DFT results

gaseous SnCl3Br, name: bromotrichlorotin by PBE0-D3(BJ)//ωB97X-D3(BJ) (remark: not checked against measurements) -> vertical ionization energy 11.14 eV, adiabatic ionization energy 10.65 eV, vertical electron affinity 1.49 eV, adiabatic electron affinity (AEA) 2.57 eV, VDE (anion) 3.65 eV
gaseous HfF3Cl, name: chlorotrifluorohafnium by ωB97M-V//ωB97X-D3(BJ) (remark: not checked against measurements) -> vertical ionization energy 12.64 eV, adiabatic ionization energy 12.06 eV, adiabatic electron affinity (AEA) 0.62 eV, VDE (anion) 2.22 eV
gaseous IrS3, name: iridium trisulfide by B2GP-PLYP-D3(BJ)//ωB97X-D3(BJ) (remark: not checked against measurements; the double hybrid and the other functionals disagree) -> vertical ionization energy 7.90 eV
gaseous SnMe2(SiH3), name: dimethyl(silyl)tin by ωB97M-V//ωB97X-D3(BJ) (remark: not checked against measurements) -> vertical ionization energy 7.22 eV, adiabatic ionization energy 6.40 eV, vertical electron affinity 1.17 eV, adiabatic electron affinity (AEA) 1.91 eV, VDE (anion) 2.39 eV
gaseous SnHI3, name: hydridotriiodotin by ωB97M-V//ωB97X-D3(BJ) (remark: not checked against measurements) -> vertical ionization energy 9.64 eV, adiabatic ionization energy 9.17 eV, adiabatic electron affinity (AEA) 2.26 eV
gaseous FeCl, name: iron monochloride by B2GP-PLYP-D3(BJ)//ωB97X-D3(BJ) (remark: not checked against measurements; a ground state's spin is unsure) -> vertical ionization energy 8.11 eV, adiabatic ionization energy 7.99 eV, vertical electron affinity 1.44 eV, adiabatic electron affinity (AEA) 1.50 eV
gaseous ZrCl(NH2)2, name: diamidochlorozirconium by B2GP-PLYP-D3(BJ)//ωB97X-D3(BJ) (remark: not checked against measurements) -> vertical ionization energy 6.49 eV, adiabatic ionization energy 6.41 eV, vertical electron affinity 0.40 eV, adiabatic electron affinity (AEA) 0.53 eV, VDE (anion) 0.63 eV
gaseous BCl2(SMe), name: dichloro(methanethiolato)borane by r²SCAN-D4//ωB97X-D3(BJ) (remark: not checked against measurements) -> vertical ionization energy 9.69 eV, adiabatic ionization energy 9.37 eV, adiabatic electron affinity (AEA) 0.30 eV, VDE (anion) 1.75 eV
gaseous NF2Br, name: bromodifluoroamine by r²SCAN-D4//ωB97X-D3(BJ) (remark: this method's mean absolute error is over its lab check's limit) -> vertical ionization energy 11.20 eV
gaseous ZnFBr, name: bromofluorozinc by r²SCAN-D4//ωB97X-D3(BJ) (remark: this method's mean absolute error is over its lab check's limit) -> vertical ionization energy 11.09 eV
gaseous GeCp(OH), name: (cyclopentadienyl)(hydroxo)germanium by B2GP-PLYP-D3(BJ)//ωB97X-D3(BJ) (remark: not checked against measurements) -> vertical ionization energy 8.81 eV, adiabatic ionisation energy to the rearranged cation 8.24 eV, adiabatic electron affinity including structural rearrangement of the anion 0.29 eV, VDE of the rearranged anion 0.84 eV
gaseous Hf(O)H, name: hydridooxohafnium by ωB97M-V//ωB97X-D3(BJ) (remark: not checked against measurements) -> vertical ionization energy 7.45 eV, adiabatic ionisation energy to the rearranged cation 7.30 eV, vertical electron affinity 1.45 eV, adiabatic electron affinity (AEA) 1.49 eV, VDE (anion) 1.56 eV
gaseous Zr(GeH3)Cl3, name: trichloro(germyl)zirconium by PBE0-D3(BJ)//ωB97X-D3(BJ) (remark: not checked against measurements) -> vertical ionization energy 9.45 eV, adiabatic ionization energy 8.73 eV, vertical electron affinity 1.40 eV, adiabatic electron affinity (AEA) 1.83 eV, VDE (anion) 2.24 eV
gaseous InH2Ph, name: dihydrido(phenyl)indium by CCSD(T)//ωB97X-D3(BJ) (remark: not checked against measurements) -> vertical ionization energy 9.27 eV, adiabatic ionization energy 8.61 eV, vertical electron affinity 0.40 eV, adiabatic electron affinity (AEA) 0.68 eV, VDE (anion) 1.31 eV
gaseous CoOBr, name: bromooxocobalt by PBE0-D3(BJ)//ωB97X-D3(BJ) (remark: not checked against measurements; the double hybrid and the other functionals disagree) -> vertical ionization energy 10.50 eV
gaseous Ir(O)H2, name: dihydridooxoiridium by ωB97M-V//ωB97X-D3(BJ) (remark: not checked against measurements) -> vertical ionization energy 9.80 eV, adiabatic ionization energy 9.16 eV, vertical electron affinity 1.97 eV, adiabatic electron affinity (AEA) 2.16 eV, VDE (anion) 2.33 eV
gaseous Ru(Me-amd)2, name: bis(N,N'-dimethylacetamidinato)ruthenium by PBE0-D3(BJ)//ωB97X-D3(BJ) (remark: not checked against measurements) -> vertical ionization energy 6.03 eV
gaseous Ge(NH2)2, name: diamidogermanium by ωB97M-V//ωB97X-D3(BJ) (remark: not checked against measurements; an electronic state is unsure) -> vertical ionization energy 9.28 eV
gaseous ZnMe(NHMe), name: methyl(methylamido)zinc by PBE0-D3(BJ)//ωB97X-D3(BJ) (remark: not checked against measurements) -> vertical ionization energy 7.92 eV, adiabatic ionization energy 7.71 eV
gaseous WHCl5, name: pentachlorohydridotungsten by B2GP-PLYP-D3(BJ)//ωB97X-D3(BJ) (remark: not checked against measurements; an electronic state is unsure) -> vertical ionization energy 10.64 eV
gaseous Si(vinyl)F2, name: difluoro(vinyl)silicon by PBE0-D3(BJ)//ωB97X-D3(BJ) (remark: not checked against measurements) -> vertical ionization energy 8.82 eV, adiabatic ionization energy 7.52 eV, vertical electron affinity 0.99 eV, adiabatic electron affinity (AEA) 1.64 eV, VDE (anion) 2.31 eV
gaseous AgH, name: silver monohydride by B2GP-PLYP-D3(BJ)//ωB97X-D3(BJ) (remark: not checked against measurements) -> vertical ionization energy 9.28 eV, adiabatic ionization energy 9.23 eV, vertical electron affinity 0.47 eV, adiabatic electron affinity (AEA) 0.51 eV, VDE (anion) 0.54 eV
gaseous Si(NMe2)(OMe)3, name: (dimethylamino)trimethoxysilane by r²SCAN-D4//ωB97X-D3(BJ) (remark: not checked against measurements) -> vertical ionization energy 8.04 eV, adiabatic ionization energy 7.40 eV
gaseous SiBr(OMe)3, name: bromotrimethoxysilane by ωB97M-V//ωB97X-D3(BJ) (remark: not checked against measurements) -> vertical ionization energy 10.53 eV, adiabatic ionization energy 9.83 eV
gaseous Ga(acac), name: (acetylacetonato)gallium by CCSD(T)//ωB97X-D3(BJ) (remark: not checked against measurements) -> vertical ionization energy 8.67 eV, adiabatic ionization energy 7.95 eV, adiabatic electron affinity (AEA) 0.30 eV, VDE (anion) 0.58 eV
gaseous B(OH)3, name: trihydroxyborane by PBE0-D3(BJ)//ωB97X-D3(BJ) (remark: not checked against measurements) -> vertical ionization energy 11.95 eV, adiabatic ionization energy 11.37 eV
gaseous Ga(GeH3)Cl2, name: dichloro(germyl)gallium by ωB97M-V//ωB97X-D3(BJ) (remark: not checked against measurements) -> vertical ionization energy 10.43 eV, adiabatic ionization energy 9.60 eV, vertical electron affinity 0.31 eV, adiabatic electron affinity (AEA) 1.53 eV, VDE (anion) 2.61 eV
gaseous SbF2Cl, name: chlorodifluoroantimony by r²SCAN-D4//ωB97X-D3(BJ) (remark: not checked against measurements) -> vertical ionization energy 11.29 eV, adiabatic ionization energy 11.10 eV, vertical electron affinity 0.28 eV, adiabatic electron affinity (AEA) 1.46 eV, VDE (anion) 3.18 eV
gaseous BeMe2, name: dimethylberyllium by ωB97M-V//ωB97X-D3(BJ) (remark: not checked against measurements) -> vertical ionization energy 10.53 eV, adiabatic ionization energy 9.98 eV
gaseous W(tBu)F5, name: (tert-butyl)pentafluorotungsten by ωB97M-V//ωB97X-D3(BJ) (remark: not checked against measurements) -> vertical ionization energy 10.32 eV, adiabatic ionization energy (cation is a weakly bound complex of fragments) 7.93 eV, vertical electron affinity 2.33 eV, adiabatic electron affinity (AEA) 2.90 eV, VDE (anion) 3.48 eV
gaseous TiF(NH2), name: amidofluorotitanium by CCSD(T)//ωB97X-D3(BJ) (remark: not checked against measurements) -> vertical ionization energy 7.20 eV, adiabatic ionization energy 7.04 eV
gaseous Si(vinyl)Cl2, name: dichloro(vinyl)silicon by B2GP-PLYP-D3(BJ)//ωB97X-D3(BJ) (remark: not checked against measurements) -> vertical ionization energy 8.23 eV, adiabatic ionization energy 7.05 eV, vertical electron affinity 1.35 eV, adiabatic electron affinity (AEA) 2.24 eV, VDE (anion) 3.08 eV